At the DFT (r2SCAN) level, a molybdenum-on-lanthanum substitution (MoLa) in hexagonal lanthana shows a shortest Mo–O separation, defect charge +3 of 1.79 angstrom, a molybdenum displacement from the lattice site in the +3 charge state of 0.43 angstrom, a shortest Mo–O separation, defect charge +2 of 1.78 angstrom, a molybdenum displacement from the lattice site in the +2 charge state of 0.40 angstrom, a shortest Mo–O separation, defect charge +1 of 1.96 angstrom and a molybdenum displacement from the lattice site in the +1 charge state of 0.39 angstrom.
According to DD-RSH-CAM, interstitial Mo in Si2ON2 (space group Cmc21) has a shortest Mo–O separation, defect charge +3 of 2.08 angstrom, a shortest Mo–O separation, defect charge +2 of 2.21 angstrom, a shortest Mo–O separation, defect charge +1 of 2.34 angstrom, a shortest Mo–N separation, defect charge -1 of 2.23 angstrom, a shortest Mo–N separation, defect charge -3 of 2.23 angstrom and a shortest Mo–N separation, defect charge -4 of 2.32 angstrom.
According to DFT (r2SCAN), a molybdenum-on-zinc substitution (MoZn) in B4 zinc oxide has a shortest Mo–O separation, defect charge +4 of 1.76 angstrom, a molybdenum displacement from the lattice site in the +4 charge state of 0.03 angstrom, a shortest Mo–O separation, defect charge +3 of 1.81 angstrom, a molybdenum displacement from the lattice site in the +3 charge state of 0.29 angstrom, a shortest Mo–O separation, defect charge +2 of 1.93 angstrom and a molybdenum displacement from the lattice site in the +2 charge state of 0.17 angstrom.
According to DD-RSH-CAM, a molybdenum-on-zirconium substitution (MoZr) in rhombohedral PZT 50/50 (space group R3m) has a shortest Mo–O separation, defect charge -1 of 2.07 angstrom, a molybdenum displacement from the lattice site in the -1 charge state of 0.14 angstrom, a shortest Mo–O separation, defect charge -3 of 2.07 angstrom and a molybdenum displacement from the lattice site in the -3 charge state of 0.12 angstrom.
At the DD-RSH-CAM level, Mo on Al's site in alpha-Al2O3 (space group R-3c) shows a shortest Mo–O separation, defect charge -3 of 2.18 angstrom, a molybdenum displacement from the lattice site in the -3 charge state of 0.06 angstrom, a shortest Mo–O separation, defect charge -5 of 2.14 angstrom and a molybdenum displacement from the lattice site in the -5 charge state of 0.36 angstrom.
According to DFT (r2SCAN), Mo on Si's site in HfSiO4 (space group I41/amd) has a shortest Mo–O separation, defect charge -1 of 1.92 angstrom, a molybdenum displacement from the lattice site in the -1 charge state of 0.00 angstrom, a shortest Mo–O separation, defect charge -3 of 1.93 angstrom, a molybdenum displacement from the lattice site in the -3 charge state of 0.67 angstrom, a shortest Mo–O separation, defect charge -4 of 1.91 angstrom and a molybdenum displacement from the lattice site in the -4 charge state of 0.53 angstrom.
At the hybrid DFT (HSE06) level, interstitial molybdenum (Mo_i) in cubic STO (space group Pm-3m) shows a shortest Mo–O separation, defect charge +6 of 1.75 angstrom, a shortest Mo–O separation, defect charge +5 of 1.83 angstrom, a shortest Mo–O separation, defect charge +4 of 1.91 angstrom, a shortest Mo–O separation, defect charge +2 of 2.04 angstrom and a shortest Mo–O separation, defect charge +1 of 2.09 angstrom.
According to DFT (r2SCAN), interstitial molybdenum (Mo_i) in anatase titanium dioxide has a shortest Mo–O separation, defect charge +6 of 1.77 angstrom, a shortest Mo–O separation, defect charge +5 of 1.76 angstrom and a shortest Mo–O separation, defect charge +3 of 1.90 angstrom.
According to hybrid DFT (HSE06), a molybdenum-on-germanium substitution (MoGe) in alpha-quartz germania has a shortest Mo–O separation, defect charge +2 of 1.75 angstrom, a molybdenum displacement from the lattice site in the +2 charge state of 0.02 angstrom, a shortest Mo–O separation, defect charge +1 of 1.81 angstrom, a molybdenum displacement from the lattice site in the +1 charge state of 0.01 angstrom, a shortest Mo–O separation, defect charge 0 of 1.88 angstrom and a molybdenum displacement from the lattice site in the 0 charge state of 0.06 angstrom.
At the hybrid DFT (HSE06) level, interstitial Mo in ZrO2 (space group P42/nmc) (remark: this charge state isn't settled) shows a shortest Mo–O separation, defect charge +6 of 1.82 angstrom, a shortest Mo–O separation, defect charge +5 of 1.88 angstrom, a shortest Mo–O separation, defect charge +4 of 2.09 angstrom, a shortest Mo–O separation, defect charge +3 of 2.08 angstrom and a shortest Mo–O separation, defect charge +2 of 2.11 angstrom.
At the hybrid DFT (HSE06) level, interstitial molybdenum (Mo_i) in YAG garnet shows a shortest Mo–O separation, defect charge 0 of 2.16 angstrom.
At the hybrid DFT (HSE06) level, a molybdenum-on-yttrium substitution (MoY) in cubic yttria (on the 8a site with 6 O neighbours at a mean 2.28 Å) shows a shortest Mo–O separation, defect charge +3 of 1.93 angstrom, a molybdenum displacement from the lattice site in the +3 charge state of 0.00 angstrom, a shortest Mo–O separation, defect charge +2 of 2.00 angstrom, a molybdenum displacement from the lattice site in the +2 charge state of 0.00 angstrom, a shortest Mo–O separation, defect charge +1 of 2.06 angstrom and a molybdenum displacement from the lattice site in the +1 charge state of 0.00 angstrom.
At the DFT (r2SCAN) level, a molybdenum-on-beryllium substitution (MoBe) in wurtzite beryllium oxide (space group P63mc) shows a shortest Mo–O separation, defect charge +4 of 1.77 angstrom, a molybdenum displacement from the lattice site in the +4 charge state of 0.23 angstrom, a shortest Mo–O separation, defect charge +3 of 1.76 angstrom, a molybdenum displacement from the lattice site in the +3 charge state of 0.27 angstrom, a shortest Mo–O separation, defect charge +2 of 1.86 angstrom and a molybdenum displacement from the lattice site in the +2 charge state of 0.25 angstrom.
According to DD-RSH-CAM, interstitial molybdenum (Mo_i) in orthorhombic hafnia (space group Pca21) has a shortest Mo–O separation, defect charge +6 of 1.79 angstrom, a shortest Mo–O separation, defect charge +5 of 1.83 angstrom, a shortest Mo–O separation, defect charge +4 of 1.93 angstrom, a shortest Mo–O separation, defect charge +3 of 1.99 angstrom, a shortest Mo–O separation, defect charge +2 of 2.02 angstrom and a shortest Mo–O separation, defect charge +1 of 2.06 angstrom.